Simulation summary

## the reaction Al(CH3)3* → Al(CH3)2* + CH3* on Al/Co-terminated CoAl(110) precovered with 17.6 Co per nm², 0.91 nm² cell
RPBE//rev-vdW-DF2 results
remark: may include the slab's own magnetism; no saddle, as the path falls straight to the products; a reactant or product has no intact minimum; DFT didn't follow the whole path; further bonds break past the saddle
peak energy of the proposed reaction pathway with respect to the gaseous reactant: 0.81 eV

## reaction AlH3(N(CH3)3)* → AlH3* + N(CH3)3* on Al/Sc-terminated Al3Sc(111) precovered with 3.0 (Cp) per nm², slab area 2.03 × 10⁻¹⁴ cm² per cell
r²SCAN+rVV10//rev-vdW-DF2 results
remark: the same calculation in rev-vdW-DF2 missed its lab check on clean surfaces' barriers; may include a further rebuilding of the surface; no saddle was found on the path
peak energy of the proposed reaction pathway with respect to the gaseous reactant: -0.59 eV

## SiH₂I₂(ads) → SiHI₂(ads) + H(ads) on TaSi₂(101̄2) (Si termination, Br precoverage 7.9 nm⁻²), slab area 1.53 × 10⁻¹⁴ cm² per cell
rev-vdW-DF2 results
remark: this method missed its lab check on clean surfaces' barriers; the layer has a lower arrangement that the search missed; the surface itself rearranges; the layer rearranges into a higher form than its reference, and a lower one may exist; may include a further rebuilding of the surface; the barrier may be far too high, as the top wasn't joined to the reactant; no saddle, as the path falls straight to the products
peak energy of the proposed reaction pathway with respect to the gaseous reactant: 1.63 eV

## BH₃* → BH₂* + H* on Ir(111) at an hfac precoverage of 1.9 nm⁻², 1.61 nm² cell, hfac: hexafluoroacetylacetonate
rev-vdW-DF2 results
remark: this method missed its lab check on clean surfaces' barriers; any barrier to entering the layer is left out; no saddle was found on the path
peak energy of the proposed reaction pathway with respect to the gaseous reactant: -2.50 eV

## N₂H₄* → 2 NH₂* on C₆H₆-precovered Mo(321) (1.2 C₆H₆/nm²), slab area 1.67 × 10⁻¹⁴ cm² per cell
RPBE//rev-vdW-DF2 results
remark: any barrier to entering the layer is left out; no saddle was found on the path
peak energy of the proposed reaction pathway with respect to the gaseous reactant: -0.87 eV

## decomposition of surface-bound SiH₂F₂ to surface-bound SiHF₂ and hydrogen adatom on Rh(211)
r²SCAN+rVV10//rev-vdW-DF2 results
remark: the same calculation in rev-vdW-DF2 missed its lab check; it probably has a faster way to split; no saddle, as the path falls straight to the products; the slab's lower magnetic state isn't used; a reactant or product has no intact minimum; further bonds break past the saddle
peak energy of the proposed reaction pathway with respect to the gaseous reactant: -2.30 eV

## SiH₃Cl(ads) → SiH₃(ads) + Cl(ads) on Si-terminated CoSi₂(111) at an EtCp precoverage of 3.4 nm⁻², slab area 1.49 × 10⁻¹⁴ cm² per cell
RPBE//rev-vdW-DF2 results
remark: the layer has a lower arrangement that the search missed; no saddle, and the path may rise further
peak energy of the proposed reaction pathway with respect to the gaseous reactant: 2.96 eV

## reaction Ru(Me-amd)2(CO)2* → Ru(Me-amd)(CO)2* + Me-amd* on Al-terminated RuAl(100) precovered with 22.3 Ru per nm², 1.61 nm² cell, Me-amd: N,N'-dimethylacetamidinate
rev-vdW-DF2 results
remark: this method missed its lab check on clean surfaces' barriers; the surface itself rearranges; the layer rearranges into a higher form than its reference, and a lower one may exist; the search may have missed a lower arrangement of the layer; no saddle, as the path falls straight to the products
peak energy of the proposed reaction pathway with respect to the gaseous reactant: -6.67 eV